| Formula | Symmetry | Case | Theory | Remark | Result |
|---|---|---|---|---|---|
| BN | F-43m | interstitial Mo, neutral, 1e20 defects/cm³ | r2SCAN + T-matrix and Boltzmann transport | this method missed its lab check | mean phonon-defect scattering rate (3 THz) 6.6 ns⁻¹; mean phonon-defect scattering rate (4 THz) 34 ns⁻¹; mean phonon-defect scattering rate (6 THz) 810 ns⁻¹; mean phonon-defect scattering rate (8 THz) 500 ns⁻¹; mean phonon-defect scattering rate (12 THz) 360 ns⁻¹; mean phonon-defect scattering rate (16 THz) 270 ns⁻¹ |
| alpha-alumina | R-3c, No. 167 | vanadium replacing Al, neutral defect with 2 unpaired electrons, concentration 1 × 10²⁰ cm⁻³ | r2SCAN + T-matrix and Boltzmann transport | this method missed its lab check; leaves out scattering by the defect's spin or reorientation | mean phonon-defect scattering rate (2 THz) 0.15 ns⁻¹; mean phonon-defect scattering rate (3 THz) 0.84 ns⁻¹; mean phonon-defect scattering rate (4 THz) 3.2 ns⁻¹; mean phonon-defect scattering rate (6 THz) 39 ns⁻¹; mean phonon-defect scattering rate (8 THz) 77 ns⁻¹; mean phonon-defect scattering rate (12 THz) 67 ns⁻¹ |
| ZnInGaO4 | R3m | Be on Zn's site, ordered model, neutral, 1e20 defects/cm³ | HSE06 (partly with r2SCAN force constants) + T-matrix and Boltzmann transport | the same calculation in r2SCAN missed its lab check; the real, disordered material conducts heat much less well | mean phonon-defect scattering rate (0.5 THz) 0.018 ns⁻¹; mean phonon-defect scattering rate (1 THz) 0.24 ns⁻¹; mean phonon-defect scattering rate (1.5 THz) 1.5 ns⁻¹; mean phonon-defect scattering rate (2 THz) 2.4 ns⁻¹ |
| C | Fd-3m | interstitial Mg, charge -2, no free-carrier scattering, 1e20 defects/cm³ | HSE06 (partly with r2SCAN force constants) + T-matrix and Boltzmann transport | the same calculation in r2SCAN missed its lab check on dopants that give free carriers; from a small supercell, whose images affect the defect strongly | mean phonon-defect scattering rate (4 THz) 2.0 ns⁻¹; mean phonon-defect scattering rate (6 THz) 21 ns⁻¹; mean phonon-defect scattering rate (8 THz) 310 ns⁻¹; mean phonon-defect scattering rate (12 THz) 250 ns⁻¹; mean phonon-defect scattering rate (16 THz) 230 ns⁻¹; mean phonon-defect scattering rate (24 THz) 210 ns⁻¹ |
| zinc-blende gallium arsenide | - | Zn_i center, defect charge +1, spin moment 1 μB, 1×10²⁰ defects per cm³, phonon-electron scattering not included | PBEsol (partly with r2SCAN force constants) + T-matrix and Boltzmann transport | the same calculation in r2SCAN missed its lab check on dopants that give free carriers; the defect's scattering is probably a little low; leaves out scattering by the defect's spin or reorientation; from a small supercell, whose images affect the defect strongly | mean phonon-defect scattering rate (0.5 THz) 0.039 ns⁻¹; mean phonon-defect scattering rate (1 THz) 1.3 ns⁻¹; mean phonon-defect scattering rate (1.5 THz) 46 ns⁻¹; mean phonon-defect scattering rate (2 THz) 52 ns⁻¹; mean phonon-defect scattering rate (3 THz) 40 ns⁻¹; mean phonon-defect scattering rate (4 THz) 31 ns⁻¹ |
| zincite (zinc oxide) | - | Fe_i center, q = +2, S = 4/2, without phonon–carrier scattering, n_def = 1×10²⁰ cm⁻³ | PBEsol (partly with r2SCAN force constants) + T-matrix and Boltzmann transport | the same calculation in r2SCAN missed its lab check on dopants that give free carriers; the defect's scattering is probably a little low; leaves out scattering by the defect's spin or reorientation; sensitive to a small gap between the defect's levels | mean phonon-defect scattering rate (1.5 THz) 62 ns⁻¹; mean phonon-defect scattering rate (2 THz) 24 ns⁻¹; mean phonon-defect scattering rate (3 THz) 93 ns⁻¹; mean phonon-defect scattering rate (4 THz) 95 ns⁻¹ |
| zinc-blende ZnTe | - | Ge_Te center, -2 charge state, 1 × 10²⁰ defects per cm³, excluding phonon scattering by free carriers | r2SCAN + T-matrix and Boltzmann transport | this method missed its lab check on dopants that give free carriers; the defect's scattering is probably a little low; the change in the bonds probably reaches beyond the atoms calculated | mean phonon-defect scattering rate (0.5 THz) 0.044 ns⁻¹; mean phonon-defect scattering rate (1 THz) 1.1 ns⁻¹; mean phonon-defect scattering rate (1.5 THz) 37 ns⁻¹; mean phonon-defect scattering rate (2 THz) 27 ns⁻¹ |
| wurtzite InN | P63mc | C on In's site, charge +1, C relaxed off the site, no free-carrier scattering, 1e20 defects/cm³ | HSE06 (partly with r2SCAN force constants) + T-matrix and Boltzmann transport | the same calculation in r2SCAN missed its lab check on dopants that give free carriers; the defect's scattering is probably a little low; from a small supercell, whose images affect the defect strongly; rough, as an atom is too loosely held to be harmonic | mean phonon-defect scattering rate (0.5 THz) 1.7 ns⁻¹; mean phonon-defect scattering rate (1 THz) 240 ns⁻¹; mean phonon-defect scattering rate (1.5 THz) 26 ns⁻¹; mean phonon-defect scattering rate (2 THz) 43 ns⁻¹; mean phonon-defect scattering rate (3 THz) 96 ns⁻¹; mean phonon-defect scattering rate (4 THz) 110 ns⁻¹ |
| 4H-silicon carbide | P6_3mc, No. 186 | Li_C center, 4H, C k site, +1 charge state, off-center Li, resembling a vacancy–interstitial pair, free-carrier scattering neglected, defect concentration 1×10²⁰ cm⁻³ | PBEsol (partly with r2SCAN force constants) + T-matrix and Boltzmann transport | the same calculation in r2SCAN missed its lab check on dopants that give free carriers; the defect's scattering is probably a little low; from a small supercell, whose images affect the defect strongly; sensitive to a small gap between the defect's levels | mean phonon-defect scattering rate (2 THz) 2.1 ns⁻¹; mean phonon-defect scattering rate (3 THz) 17 ns⁻¹; mean phonon-defect scattering rate (4 THz) 120 ns⁻¹; mean phonon-defect scattering rate (6 THz) 240 ns⁻¹; mean phonon-defect scattering rate (8 THz) 170 ns⁻¹; mean phonon-defect scattering rate (12 THz) 160 ns⁻¹ |
| zinc-blende aluminum phosphide | F-43m, No. 216 | B_P center, neutral defect with 2 unpaired electrons, concentration 1 × 10²⁰ cm⁻³ | HSE06 (partly with r2SCAN force constants) + T-matrix and Boltzmann transport | the same calculation in r2SCAN missed its lab check; leaves out scattering by the defect's spin or reorientation; rough, as its electronic state depends on the k-points; rough, as an atom is too loosely held to be harmonic | mean phonon-defect scattering rate (1 THz) 3.3 ns⁻¹; mean phonon-defect scattering rate (1.5 THz) 59 ns⁻¹; mean phonon-defect scattering rate (2 THz) 270 ns⁻¹; mean phonon-defect scattering rate (3 THz) 110 ns⁻¹; mean phonon-defect scattering rate (4 THz) 66 ns⁻¹; mean phonon-defect scattering rate (6 THz) 43 ns⁻¹ |
| corundum-type gallium oxide | - | Cl_O center, +1 charge state, 1 × 10²⁰ defects per cm³, excluding phonon scattering by free carriers | PBEsol (partly with r2SCAN force constants) + T-matrix and Boltzmann transport | the same calculation in r2SCAN missed its lab check on dopants that give free carriers; the defect's scattering is probably a little low | mean phonon-defect scattering rate (1.5 THz) 1.1 ns⁻¹; mean phonon-defect scattering rate (2 THz) 4.1 ns⁻¹; mean phonon-defect scattering rate (3 THz) 65 ns⁻¹; mean phonon-defect scattering rate (4 THz) 75 ns⁻¹; mean phonon-defect scattering rate (6 THz) 75 ns⁻¹; mean phonon-defect scattering rate (8 THz) 110 ns⁻¹ |